{"compound": "β-Si3N4", "system": "Sr_Si", "method": "DD-RSH-CAM", "remark": "a charge may not be stable", "transition level above valence band (0/-1) [eV]": 1.86, "transition level below conduction band (0/-1) [eV]": 5.01}
{"compound": "aqueous-phase scission of the silicon–germanium bond in SiH2(GeH3)-GeH3 (a molecular model for SiGe) by HF", "system": "4 added explicit waters, c(etchant) = 1 mol/L, along the associative path", "method": "PBE0-D3(BJ)/SMD//B3LYP-D4", "remark": "this method missed its lab check; a structure keeps a stray imaginary mode", "Gibbs energy of the second intermediate relative to the separated reactants (with the bond broken and a new group on the center, 25 °C) [kJ/mol]": 101.0}
{"compound": "first transition state (TS1) along the pathway by which H3PO4 breaks the Ti–O bond of Ti(OH)3-OTi(OH)3 (a cluster representing TiO2) in water", "system": "no further explicit waters, etchant at 1 mol/L, a path on which the metal first binds the new group; at this point: Ti-O forms", "method": "B3LYP-D4/C-PCM", "Ti-O distance (bond to the leaving group) [Å]": 1.818, "magnitude of the imaginary frequency [cm-1]": 75, "Ti-O distance (forming bond) [Å]": 2.794, "angle between the forming bond and the bond to the leaving group [degrees]": 79}
{"compound": "Mo3Si", "space_group": "Pm-3n, no. 223", "system": "freestanding NW (wire axis ∥ [110], D = 0.43 nm), 7 atoms per unit cell, composition Mo5Si2, T = 300 K, transport along the wire axis", "method": "RPBE on rescaled r2SCAN geometries", "remark": "not checked against measurements; functionals differ widely on its moments", "ballistic conductance (Fermi level shifted by -0.2 eV) [G₀]": 0.0388, "ballistic conductance (Fermi level shifted by -0.1 eV) [G₀]": 0.0008, "ballistic conductance (Fermi level shifted by +0.1 eV) [G₀]": 0.0009, "ballistic conductance (Fermi level shifted by +0.2 eV) [G₀]": 0.0408}
{"compound": "Al6 cluster adsorbed on monolayer MoTe2", "system": "most stable of the structures adsorbed flat", "method": "r2SCAN+rVV10", "shortest Al-Al distance within the cluster [Å]": 2.53, "shortest distance to a surface Te atom [Å]": 2.73, "net Hirshfeld spin moment on the cluster [μB]": 0.0, "adhesion energy against the free cluster frozen in this shape (positive if bound) [eV]": 2.45}
{"compound": "amorphous indium zinc oxide with an atomic In:Zn ratio of 5:1", "system": "O atom (neighbours In at 2.12 Å (which has 6 O), In at 2.19 Å (5 O), In at 2.23 Å (6 O), In at 2.23 Å (5 O); 2.9 Å from the defect) at an O vacancy holding one H (charge +1; as H on metal; the missing O was bonded to 3 In; nearest metals In at 2.0 Å, In at 2.0 Å, In at 2.2 Å, Zn at 3.3 Å and In at 3.6 Å)", "method": "HSE06 ΔSCF on r2SCAN geometries", "remark": "not checked against measurements; a learned potential made the glass; without the cell's charged background, about 0.2 eV higher per unit of positive charge", "core-level O 1s binding-energy shift (relative to its element's mean in the defect-free film) [eV]": 0.25}
{"compound": "BaTiO3(001) thin-film capacitor (polar tetragonal P4mm phase) with O-terminated IrO2(110) electrodes at zero bias (short circuit)", "system": "11 cation planes thick, ending in BaO, rutile IrO2 strained to fit the film, single domain, polarity named as it started, at the interface that the polarization points toward", "method": "r2SCAN+rVV10", "remark": "not checked against measurements; the film didn't stay uniform, so its phase and any polarization are only the starting ones; an interface reacted", "areal density of contacts from the film's Ba to the electrode's Ir [per nm²]": 14.0, "shortest length of contacts from the film's Ba to the electrode's Ir [Å]": 3.33, "mean length of contacts from the film's Ba to the electrode's Ir [Å]": 3.76}
{"compound": "monoclinic ZrO2", "space_group": "P2_1/c, no. 14", "system": "Ru_Zr, charge -1, spin 1/2, about C1 symmetry, nucleus: O with 3 Zr at 2.14 to 2.26 Å and 1 Ru at 2.16 Å, 2.16 Å from the atom with the most spin", "method": "DD-PBE0 on HSE06 geometries", "isotropic ¹⁷O hyperfine coupling a [MHz]": -9.44, "axial ¹⁷O hyperfine coupling b (A∥ = a + 2b) [MHz]": -4.04, "quadrupole coupling eQVzz/h of ¹⁷O [MHz]": -2.25, "net spin on the atom (in its Voronoi cell) [electrons]": 0.021}
{"compound": "P21/c monoclinic phase of Hf0.75Zr0.25O2 with Sc dopants at 12.5% of cation sites and charge-neutralizing O vacancies at 3.12% of sites", "system": "cell and ions relaxed to zero stress, single Hf21Zr7Sc4O62 SQS cell", "method": "r²SCAN", "mean static permittivity (at fixed strain)": 17.7, "lowest principal static permittivity (at fixed strain)": 15.2, "middle principal static permittivity (at fixed strain)": 18.5, "highest principal static permittivity (at fixed strain)": 19.4}
{"compound": "3C-SiC", "space_group": "F-43m, no. 216", "system": "Mn_i, [defect] = 1×10²⁰ cm⁻³, q = +1, ignoring scattering from mobile carriers", "method": "r2SCAN + T-matrix and Boltzmann transport", "remark": "this method missed its lab check on dopants that give free carriers; the defect's scattering is probably a little low", "mean phonon-defect scattering rate (2 THz) [ns⁻¹]": 0.31, "mean phonon-defect scattering rate (3 THz) [ns⁻¹]": 1.8, "mean phonon-defect scattering rate (4 THz) [ns⁻¹]": 6.3, "mean phonon-defect scattering rate (6 THz) [ns⁻¹]": 36, "mean phonon-defect scattering rate (8 THz) [ns⁻¹]": 110, "mean phonon-defect scattering rate (12 THz) [ns⁻¹]": 120}
{"compound": "Pt2Si", "space_group": "I4/mmm, no. 139", "system": "unsupported (101) film with a thickness of 1.65 nm, made, 15-atomic-layer slab, Pt-terminated on both sides, unrelaxed spacing of 0.82 Å to the subsurface Si layer", "method": "RPBE on rescaled r2SCAN geometries", "remark": "not checked against measurements", "excess energy over the bulk crystal (0 K) [eV/atom]": 0.127, "excess energy per nominal surface area (0 K) [J/m²]": 1.05}
{"compound": "glassy Si2N2O", "system": "reaction Si-N + CH3OH → Si-OCH3 + H-N of one molecule with one Si-N bond, single representative site, d(Si–N) = 1.69 Å, attacked Si coordination: 1 O + 3 N, leaving N coordination: 3 Si, ∠Si–N–Si = 90° and 156° to the breaking bond", "method": "rev-vdW-DF2 on r2SCAN+rVV10 geometries", "remark": "the same calculation in r2SCAN+rVV10 missed its lab check on reaction energies; a learned potential made the glass; other bonds change too; the attacked bond doesn't fully break", "reaction energy (from the free gas and the empty glass, negative if favourable) [eV]": 2.69}
{"compound": "SiFI adsorbed on the Si/Ti-terminated Ti5Si3(0001) surface", "method": "r2SCAN+rVV10//rev-vdW-DF2", "remark": "the same calculation in rev-vdW-DF2 missed its lab check; run without spin, with rev-vdW-DF2's change with spin added; the program warned about an electronic state", "formation energy (against HF(g), SiH4(g), HI(g) and H2(g)) [eV]": -3.96}
{"compound": "ordered Hf0.5Zr0.5O2", "space_group": "Pc, no. 7", "system": "Ta_Hf-Y_Zr associate, polar orthorhombic phase, Hf and Zr in alternate (001) planes, charge +1, spin 1/2, about C1 symmetry, nucleus: Zr with 7 O at 1.98 to 2.32 Å, 3.1 Å from the atom with the most spin", "method": "PBEsol on HSE06 geometries", "remark": "a lower, rearranged state exists", "quadrupole coupling eQVzz/h of ⁹¹Zr [MHz]": 30.2, "net spin on the atom (in its Voronoi cell) [electrons]": -0.005}
{"compound": "SnO2", "space_group": "P42/mnm", "system": "(110) surface, rutile-type structure, 16.8 Å slab, relaxed in the 1×1 cell, cut between atomic planes 0.75 Å apart, with O outermost on both sides, for the Sn atom 1.17 Å below the outermost atom", "method": "r²SCAN", "outward displacement from the bulk site [Å]": 0.18, "lateral displacement from the bulk site [Å]": 0.00, "Bader charge [e]": 2.53, "shortest Sn-O distance [Å]": 1.981}
{"compound": "protonolysis reaction BCl3(g) + CH3CH2OH(g) → BCl2OCH2CH3(g) + HCl(g)", "method": "transition-state theory with Eckart tunneling on r2SCAN-D4//ωB97X-D3(BJ)", "remark": "the same calculation in ωB97M-V missed its lab check on rates", "log10 of the rate constant in cm³ molecule⁻¹ s⁻¹ (100 °C, high-pressure limit)": -15.2, "log10 of the rate constant in cm³ molecule⁻¹ s⁻¹ (200 °C, high-pressure limit)": -15.0, "log10 of the rate constant in cm³ molecule⁻¹ s⁻¹ (300 °C, high-pressure limit)": -14.9, "log10 of the rate constant in cm³ molecule⁻¹ s⁻¹ (400 °C, high-pressure limit)": -14.8}
{"compound": "IrAl3", "space_group": "P6_3/mmc, no. 194", "system": "unsupported (0001) film with a thickness of 3.1 nm, made, 24 atomic layers, Al termination on both faces, as-cut d_12 = 1.32 Å to the mixed Al/Ir subsurface layer", "method": "PBEsol on rescaled r2SCAN geometries", "remark": "not checked against measurements", "excess energy over the bulk crystal (0 K) [eV/atom]": 0.098, "excess energy per nominal surface area (0 K) [J/m²]": 1.58}
{"compound": "Pd2Si", "space_group": "P-62m, no. 189", "system": "Re_Pd, lowest-energy inequivalent site, rich limits bounded by the elemental phases or spontaneous vacancy formation, competing compounds not considered", "method": "RPBE on r2SCAN geometries", "remark": "not checked against measurements", "solution energy (Pd-rich, Re from bulk Re) [eV]": 2.15, "solution energy (Si-rich, Re from bulk Re) [eV]": 1.16}
{"compound": "interstitial H near the interface of ZrO2/SiO2 on Si(001)", "system": "0.7 Å into the amorphous SiO2 from interface 2, the first interface of SiO2 with ZrO2, bonded to 1 O at charge +1, bonded to 2 Zr at charge -1", "method": "HISS", "remark": "one site in one model; one charge is only metastable; the H stays a proton, with its electrons on the stack's own atoms; the same calculation in HSE06 missed its lab check", "transition level above valence band of Si (+1/0) [eV]": 1.51}
{"compound": "(NH2 + H)/GaN(10-10) at full coverage (one NH2 atop each surface Ga, one H atop each surface N)", "system": "band of the scissor of NH2 bonded to Ga (4 modes per cell) at the reacting site before the step N-H* + HfCl4 → N-HfCl3* + HCl, cell area 1.0 nm²", "method": "rev-vdW-DF2", "harmonic wavenumber (intensity-weighted mean) [cm-1]": 1518}
{"compound": "Rh", "space_group": "Fm-3m, no. 225", "system": "uniaxial tension along [111] superimposed on a constant hydrostatic pressure of 4 GPa, other stress components relaxed, stress and strain relative to the hydrostatic state", "method": "r²SCAN", "remark": "run without spin, though a magnetic state lies lower at the highest stress; past the first instability in r2SCAN", "transverse strain (perpendicular to the load and to [1-10], at 10% tensile strain) [%]": -1.7, "transverse strain (perpendicular to the load and to [1-10], at 12.5% tensile strain) [%]": -2.0, "transverse strain (perpendicular to the load and to [1-10], at 15% tensile strain) [%]": -2.3, "transverse strain (perpendicular to the load and to [1-10], at 17.5% tensile strain) [%]": -2.6, "transverse strain (perpendicular to the load and to [1-10], at 20% tensile strain) [%]": -2.9, "transverse strain (perpendicular to the load and to [1-10], at 22.5% tensile strain) [%]": -3.1}
{"compound": "a shorted capacitor of polar (Pca21) Hf0.5Zr0.5O2 (001) between W(110) electrodes", "system": "8 cation planes thick, ordered alloy, bcc W strained to fit the film, abrupt single-domain model, polarization counted from cubic fluorite, with Mo in place of the metal of the electrode's first plane at its top interface, polarized toward the top interface", "method": "PBEsol on r2SCAN+rVV10 geometries", "remark": "not checked against measurements", "shift of the top interface's electron barrier from the unmodified interface's [eV]": -0.37}
{"compound": "P out-diffusion at the stepped Ir(211) surface", "system": "P coverage 1.4 nm⁻², lowest-energy subsurface site (depth ≤ 2.15 Å) → lowest-energy adsorption site", "method": "r2SCAN+rVV10 + harmonic transition-state theory on rescaled rev-vdW-DF2 geometries and vibrations", "remark": "not checked against measurements; a host atom moved far off its site; metastable, as a structure with a displaced host atom lies lower; the saddle leads to a state with a displaced host atom", "log10 of the rate constant in s⁻¹ (200 °C)": 10.9, "log10 of the rate constant in s⁻¹ (300 °C)": 11.3, "log10 of the rate constant in s⁻¹ (400 °C)": 11.5}
{"compound": "gaseous dichlorodimethylsilane (SiMe2Cl2)", "system": "Si atom (bonded to 2 C and 2 Cl), molecule in vacuo", "method": "CCSD(T) with a fixed core hole on r2SCAN+rVV10 geometries", "core-level Si 2p3/2 binding-energy shift (relative to Si bonded to 4 H in gaseous SiH4) [eV]": 0.91}
{"compound": "AlRu", "space_group": "Pm-3m, no. 221", "system": "Zr_Ru", "method": "r²SCAN", "Bader charge of Zr [e]": 1.31, "magnetic moment of Zr [μB]": 0, "relaxation volume [Å³]": 10.8, "shortest Zr-Al distance [Å]": 2.80, "shortest Zr-Ru distance [Å]": 2.86}
{"compound": "hydrogenated amorphous carbon (a-C:H) with 36% H (modelled as C96H54)", "system": "reaction C-C + HBr → C-Br + H-C of one molecule with one C-C bond, at one 1.58 Å bond picked for a low transition state, with the attacked C bonded to 4 C, and the leaving C to 1 H and 2 C at angles of 110° and 125° to the bond", "method": "PBE0-D3(BJ) on r2SCAN+rVV10 geometries", "remark": "barely checked against measurements; the glass is a bond-switching model; probably about 0.2 eV too low, to judge by coupled cluster on molecules; a higher saddle may lie on the way", "transition-state energy (relative to the free gas and the empty glass) [eV]": 0.44}
{"compound": "Si-terminated fluorite CoSi2(111) / 7 atomic planes of N-terminated rock-salt TaN(111) / Si-terminated fluorite CoSi2(111) junction", "system": "stacking sequence from the bottom, 9:13:9 surface-cell match, coherency strain at most 0.4%, relative azimuthal rotation of close-packed rows between neighbours 14° then 14°, untwinned leads of identical orientation", "method": "PBEsol + Landauer transport", "remark": "the same calculation in r2SCAN missed its lab check on sharp joins of pure metals; an idealized interface; a form of nearly equal energy has another resistance; a layer is distorted or partly rebuilt; this functional has a lower form; tunneling, so only an order of magnitude", "specific resistance [fΩ m²]": 141, "mean electron reflection probability [%]": 99.2, "Landauer conductance per area [×10¹⁵ S/m²]": 0.007027}
{"compound": "rutile GeO2", "space_group": "P4_2/mnm, no. 136", "system": "Sb_Ge-V_Ge associate, charge -3, atom: O with 1 Ge at 1.77 Å and 1 Sb at 1.86 Å, 1.9 Å from the defect", "method": "r2SCAN ΔSCF", "remark": "such values missed their lab check", "core-level O 1s binding-energy shift (relative to the perfect crystal) [eV]": -2.10, "initial-state part of the O 1s shift (relative to the perfect crystal) [eV]": -2.21, "final-state (screening) part of the O 1s shift (relative to the perfect crystal) [eV]": 0.11}
{"compound": "wurtzite AlN with Li on 8.33% of the cation sites and P on 8.33% of the cation sites", "system": "stress-free, one quasi-random Al40Li4P4N48 cell, uniform polarization reversal through the layered hexagonal structure", "method": "DFT-LDA", "remark": "the same calculation in r2SCAN+rVV10 missed its lab check; real films switch at far lower fields", "intrinsic coercive field from the path's steepest slope (forward) [MV/cm]": 19.4, "intrinsic coercive field from the path's steepest slope (backward) [MV/cm]": 18.6}
{"compound": "cubic Y2O3", "space_group": "Ia-3", "system": "N on O's site next to Si on Y's site, charge +1, C1 symmetry, local vibrational mode: the highest of 5, shared by the defect's Si and N", "method": "r²SCAN", "remark": "its lab check passed, but had no case like this", "isotope shift of the harmonic wavenumber (³⁰Si in place of ²⁸Si at the defect's Si) [cm-1]": -10.7, "isotope shift of the harmonic wavenumber (¹⁵N in place of ¹⁴N at the defect's N) [cm-1]": -1.8}
{"compound": "amorphous indium gallium oxide with an atomic In:Ga ratio of 1:1", "system": "Ga atom (bonded to 5 O at 1.83 to 2.10 Å), quenched, defect-free, sample ID 6", "method": "r2SCAN with semicore states", "remark": "such values missed their lab check; a learned potential made the glass; the sign means little, as η is near 1", "quadrupole coupling C_Q of ⁷¹Ga [MHz]": 25.4}
{"compound": "HfO2 (polar orthorhombic Pca2₁) doped with Lu on 6.25% of the cation sublattice and charge-balanced by vacancies on 1.56% of O sites", "system": "(111) film with ε_xx = ε_yy = -2% in the film plane, one Hf30Lu2O63 SQS supercell, homogeneous reversal, former spacer layers carrying the polarization afterwards and former polar layers acting as spacers", "method": "r2SCAN+rVV10", "volume per cation site (at the transition state) [Å³]": 32.89, "calculated band gap (at the transition state) [eV]": 4.22}